Simulation summary

Compound; Space group; System; Method; Remark; Result
otherwise H-covered 4H-SiC(0001) with bilayer steps; -; "reaction H2(g) + Cl* → H* + HCl(g) (exchange with a surface group; the two bonds swap partners) at a surface C atom at a step's edge, a neighbouring C bears H, 2.62 nm² cell"; transition-state theory on RPBE//r2SCAN+rVV10; "not checked against measurements; other bonds change too"; "common logarithm of the barrier-crossing frequency per free site, in s⁻¹, from the gas at 1 Torr and 1100 °C -3.9; common logarithm of the barrier-crossing frequency per free site, in s⁻¹, from the gas at 1 Torr and 1350 °C -2.4; common logarithm of the barrier-crossing frequency per free site, in s⁻¹, from the gas at 1 Torr and 1600 °C -1.4"
cleavage of the Ga–As bond by HF in water for the GaCl2(H2O)-AsH2 cluster model of GaAs; -; microsolvated by 3 extra waters, 1 mol/L etchant, metal binds the entering ligand first; PBE0-D3(BJ)/SMD//B3LYP-D4; "this method missed its lab check; in ωB97M-V/SMD it lies below a neighboring minimum, so is no barrier from that side; includes the metal's uptake of water; the metal may hold too few waters"; G(TS3, Ga-As breaking) − ΣG(isolated reactants) at 25 °C 15.8 kJ/mol
single layer of NbOI2-type NbOI2; -; at +2% strain along the metal-oxygen chain axis with the other axis held, in a form with no polar shift, on the polar form's lattice; r2SCAN+rVV10; not checked against measurements; total energy with respect to the polar structure 138.27 meV per 8-atom cell
a free-standing (-111) film of 8 cation layers cut from monoclinic (P21/c) HfO2; -; bare; one-shot HSE06 on r2SCAN+rVV10 orbitals and geometries; not checked against measurements; "surface energy (mean of both faces) 1.13 J/m^2; energy above the bulk monoclinic (P21/c) polymorph 191.8 meV per cation"
the gas-phase protolysis Mo(CH2CHCH2)Cp(CO)2 + HCl → MoCpCl(CO)2 + CH3CHCH2; -; -; ωB97X-D3(BJ); -; "Mo–C bond distance (reacting bond, first reactant) 2.20 Å; MBO(Mo–C) for the reacting bond in the first reactant 1.98; atomic charge of Mo in the first reactant from Hirshfeld population analysis 0.38 e; R_H–Cl (reacting bond in reactant 2) 1.28 Å; Mayer bond order (MBO) of the reactive H–Cl bond in the second reactant 0.99"
O_i defect in amorphous In-Ga-Zn oxide, cation ratio In:Ga:Zn = 2:1:3; -; at a site where it rests at charge 0 as a peroxide ion, with O bonded to Zn at 1.95 Å, Zn at 2.13 Å, In at 2.24 Å, and O bonded to Zn at 2.02 Å, Ga at 2.16 Å, Zn at 2.47 Å; HSE06; "a learned potential made the glass; not checked against measurements, and a related check on crystals missed; the RPA puts such levels lower in energy; one site in one model; includes a lasting rearrangement of the glass"; (0/−2) level's depth below the conduction band minimum 0.57 eV
multilayer MoS2 with 5 layers in AbA-CaC-AbA-CaC-AbA registry; -; stacking sequence read from the bottom up, capital letters denote anions; LDA; not checked against measurements; computed E_g 0.81 eV
individual W atom on the (100) surface of Mo; -; -; PBEsol; the same calculation in r2SCAN+rVV10 missed its lab check on metal adatoms; energy of adsorption from the free atom (negative for stable adsorption) -8.495 eV
OH-terminated amorphous InGaZnO4 (6.9 OH nm⁻²); -; inhibitor layer of butanethiol (bound by BuSH + OH* → C4H9S* + H2O), in-plane cell area 1.16 nm², areal density of 0.9 molecules/nm²; r2SCAN+rVV10; "one patch of a glass that a learned potential made; the slab has a lower form"; "slab highest occupied molecular orbital (HOMO) energy, E − E_vac -5.82 eV; LUMO energy of the slab relative to the vacuum level -3.94 eV"
an isolated pair of neutral Tc and Te atoms; -; lowest electronic state found, classical scattering by the repulsive part of the potential, Tc striking Te at rest, by laboratory energy; scalar-relativistic r2SCAN; not checked against measurements; "−(1/N)(dE/dx)_n at E = 177 eV 475 eV Å²; −(1/N)(dE/dx)_n at E = 530 eV 909 eV Å²; −(1/N)(dE/dx)_n at E = 1767 eV 1670 eV Å²; −(1/N)(dE/dx)_n at E = 5302 eV 2730 eV Å²"
Cu2O(100) with a bridging OH density of 5.6 nm⁻², as a model of the native oxide on Cu; -; "reaction O-[C4H12NSi]* + Hf(NMe2)4 → O-Hf(NMe2)3* + [C4H12NSi]NMe2 (Hf(NMe2)4 = tetrakis(dimethylamido)hafnium) at a full inhibitor layer of bis(dimethylamino)dimethylsilane (bound by SiMe2(NMe2)2 + H* → SiC4H12N* + C2H7N; 1.4 per nm²), supercell area of 1.43 nm²"; optB88-vdW//r2SCAN+rVV10; "not checked against measurements; a higher saddle may lie on the way; an unconfirmed saddle; other bonds change too"; "apparent activation energy relative to the separated reactants 0.57 eV; activation barrier relative to the adsorbed state 1.70 eV"
gaseous NbFCl⁺; -; triplet, cation of: chlorofluoroniobium; ωB97M-V//ωB97X-D3(BJ); the singlet is spin-contaminated, so the true gap is probably about twice this; relative electronic energy of the singlet (triplet = 0) 0.34 eV
metathesis reaction NbF5 + Al(CH3)2Cl → NbClF4 + Al(CH3)2F in the gas phase; -; -; collision-limit rate theory on ωB97M-V//ωB97X-D3(BJ); "not checked against measurements; no saddle was found, and the real rate may be far lower; the pair may be trapped as a complex"; "log10 of an upper limit on the rate constant (cm³ molecule⁻¹ s⁻¹) at 100 °C in the high-pressure limit -10.2; log10 of an upper limit on the rate constant (cm³ molecule⁻¹ s⁻¹) at 200 °C in the high-pressure limit -10.0; log10 of an upper limit on the rate constant (cm³ molecule⁻¹ s⁻¹) at 300 °C in the high-pressure limit -9.9; log10 of an upper limit on the rate constant (cm³ molecule⁻¹ s⁻¹) at 400 °C in the high-pressure limit -9.8"
a-InGaZnO (In:Ga:Zn = 3:1:2); -; "O atom (bonded to 3 In and 1 Zn; 3.67 Å from the defect) at interstitial H (charge +1; as a hydroxyl; nearest metals In at 2.4 Å, In at 2.6 Å, In at 2.8 Å, In at 2.9 Å and In at 3.4 Å)"; LAK on r2SCAN geometries; "such values missed their lab check; a learned potential made the glass"; C_Q (e²qQ/h) of ¹⁷O 1.45 MHz
clean Ru(0001); -; "C atom (bonded to H, C and S, and to Ru of the surface; one of 2 alike) of intact adsorbed thiophene, 0.99 nm⁻² coverage"; r2SCAN+rVV10; at best metastable, as a reacted form is lower; "C-H bond distance 1.08 Å; d(C–C) 1.43 Å; C-S bond distance 1.81 Å; bond length between adsorbate C and surface Ru 2.14 Å; z coordinate relative to the highest non-hydrogen atom of the slab without adsorbate 2.2 Å"
O-site F in amorphous In-Ga mixed oxide ([In]:[Ga] = 1:1); -; at an O site with original bond lengths of 1.84 and 1.84 Å (Ga–O) and 2.18 Å (In–O), E_F at the CBM, relative to ½F2 and ½O2; DD-PBE0; "a learned potential made the glass; not checked against measurements; one site in one model"; "E_f (q = +1) 0.09 eV; E_f (q = -1) 0.61 eV"
bare TiN(100) slab; -; "reaction ZrCl4 → ZrCl3* + Cl* at a full inhibitor layer of butanethiol (bound by BuSH → C4H9S* + ½ H2; 5.6 per nm²), surface cell area 1.78 nm², p = 10 Pa"; transition-state theory on optB88-vdW//r2SCAN+rVV10; "not checked against measurements; from a constrained structure, not a true saddle; other bonds change too; the inhibitors move aside, over an unknown barrier; the reference layer relaxed to a lower form; the top may be a constrained point on the way into the layer; with estimated vibrations"; log10(k/s⁻¹) from the adsorbed state at 250 °C -17.1
*SiH3F → *SiH2F + *H on C54-TiSi2(111) (Si-terminated); -; -; harmonic transition-state theory on r2SCAN+rVV10//rev-vdW-DF2; "the same calculation in rev-vdW-DF2 missed its lab check on barriers; DFT didn't follow the whole path; the saddle is mainly another motion than the bond's breaking"; "log10 k_fwd (s⁻¹) at 200 °C 10.0; log10 k_fwd (s⁻¹) at 300 °C 10.4; log10 k_fwd (s⁻¹) at 400 °C 10.8; lg(k_rev/s⁻¹) at 300 °C, site-normalised, unit coverages 8.6; log10 γ at 300 °C, γ = reaction probability per gas-surface collision -1.1"
decomposition of CHNH2* into CHNH* and H* over Ni/Si-terminated NiSi(010) (lattice constants ordered b < a < c); -; -; harmonic transition-state theory on RPBE//rev-vdW-DF2; -; "log10 k_fwd (s⁻¹) at 200 °C 5.1; log10 k_fwd (s⁻¹) at 300 °C 6.5; log10 k_fwd (s⁻¹) at 400 °C 7.5; lg(k_rev/s⁻¹) at 300 °C, site-normalised, unit coverages 3.9"
Al(CH3CH(CH2)CH3)F2 adsorbed on Al-terminated γ-TiAl(110); -; -; rev-vdW-DF2; this method missed its lab check on binding energies; "harmonic free energy of adsorption at 10 Pa and 200 °C -0.65 eV; harmonic free energy of adsorption at 10 Pa and 300 °C -0.37 eV; harmonic free energy of adsorption at 10 Pa and 400 °C -0.09 eV"
C; Fd-3m; interstitial C next to interstitial H, in its lowest form at each charge; HSE06; -; "(+1/0) level relative to the valence band maximum 1.07 eV; rate of change with pressure of E_T − E_V for the (+1/0) level 1 meV/GPa; pressure coefficient of the (+1/0) transition level relative to the conduction band, as depth below the CBM 4 meV/GPa"
the gas-phase dissociative ionization e⁻ + TaFCl2 → TaFCl + Cl⁺ + 2 e⁻; -; -; CCSD(T)//ωB97X-D3(BJ); "not checked against measurements; a ground state's spin is unsure"; thermochemical threshold E_th(0 K) 17.75 eV
reaction 1/2 [CoCl2]2(g) + 3 SiH3CH3(g) → CoSi2(s) + SiCl2(g) + 3 H2(g) + 3 CH4(g); -; -; ωB97M-V with measured sublimation enthalpies and rev-vdW-DF2's formation energy of the solid; this method missed its lab check; reaction enthalpy at 298 K -2.65 eV
gas-phase electron-impact dissociative ionization WH4 + e⁻ → WH3⁺ (rearranged) + H + 2e⁻; -; -; ωB97M-V//ωB97X-D3(BJ); "not checked against measurements; a ground state's spin is unsure"; thermochemical threshold E_th(0 K) 11.57 eV